Calculated properties

Within HSE06, a neutral Nb vacancy (5-fold site) in ScAlNb2O8 (Cm) (36-atom cell) is found to have a calculated electronic gap between occupied and empty levels of 2.205 eV, a total spin moment ms of the cell of 5 μB and a largest local spin magnetic moment μ_spin of 1.451 μB.
Substitutional tin on the lead site (SnPb) (site 2 of 4) in Pb₄Mg₃S₃Se₄ (R3m, No. 160) (x_Sn = 25%) was studied in PBEsol, where its calculated electronic gap between occupied and empty levels equals 0.113 eV.
Within HSE06, substitutional niobium on the silicon site (NbSi) (6-fold site) in γ-trisilicon tetranitride (x_Nb = 4.17%) is found to have a calculated electronic gap between occupied and empty levels of 2.154 eV, a total spin moment ms of the cell of 1 μB and a largest local spin magnetic moment μ_spin of 0.717 μB.
Within optB86b-vdW, a neutral Sn interstitial in CdSnSe2 (P-1) (24-atom cell) is found to have a calculated electronic gap between occupied and empty levels of 0.017 eV.
Substitutional zinc on the nickel site (ZnNi) in shandite (Pb₂Ni₃S₂) (1-in-12 replacement) was studied in PBEsol, where its calculated electronic gap between occupied and empty levels equals 0.000 eV.
A neutral phosphorus vacancy defect (VP) (site 5 of 5) in Al₂In₅N₂P₅ (Imm2, No. 44) (cell size N_atoms = 28) was studied in PBEsol, where its calculated electronic gap between occupied and empty levels equals 0.000 eV.
A neutral lithium interstitial (Liᵢ) in Ge₂Si (P2₁, No. 4) (cell size N_atoms = 24) was studied in GFN1-xTB (tight binding), where its calculated electronic gap between occupied and empty levels equals 0.000 eV.
Within PBEsol, substitutional ruthenium on the phosphorus site (RuP) in Ag₃PSe₄ (Pmn2₁, No. 31) (1-in-4 replacement) (remark: doubtful: the moment doesn't fit the electron count, so bands are partly filled on this k-mesh) is found to have a calculated electronic gap between occupied and empty levels of 0.000 eV.
Within SOGGA, AlInAsSb (P3m1, No. 156) is found to have a calculated electronic gap between occupied and empty levels of 0.000 eV.
A neutral S vacancy (site 1 of 6) in HfTiSnS6 (P3m1) (36-atom cell) was studied in HSE06+D3(BJ), where its calculated electronic gap between occupied and empty levels equals 0.117 eV.
Substitutional cobalt on the silicon site (CoSi) (site 4 of 5) in carborundum (SiC) (P3m1, No. 156) (1-in-20 replacement) was studied in HSE06 (remark: doubtful: the step to a band edge, which was taken from another method's bands, may not hold here), where its calculated electronic gap between occupied and empty levels equals 0.000 eV.
A neutral antimony vacancy defect (VSb) (site 1 of 6) in Ga₅InSb₆ (P3m1, No. 156) (cell size N_atoms = 36) was studied in HSE06, where its calculated electronic gap between occupied and empty levels equals 0.000 eV.
Ti substituting for Ru in FeSi-type RuSi (P213) (1 in 16) was studied in r2SCAN (remark: doubtful: the moment doesn't fit the electron count, so bands are partly filled on this k-mesh), where its calculated electronic gap between occupied and empty levels equals 0.000 eV.
Substitutional phosphorus on the oxygen site (PO) (site 2 of 2) in CaSr₅O₆ (C2/m, No. 12) (1-in-24 replacement) was studied in GW (G₀W₀@r2SCAN), where its calculated electronic gap between occupied and empty levels equals 2.002 eV.
Within vdW-DF2, zinc-blende indium(III) nitride is found to have a calculated electronic gap between occupied and empty levels of 0.000 eV.
Substitutional copper on the zinc site (CuZn) in ZnCdO₂ (I4̄2d, No. 122) (1-in-8 replacement) was studied in PBEsol, where its calculated electronic gap between occupied and empty levels equals 0.000 eV.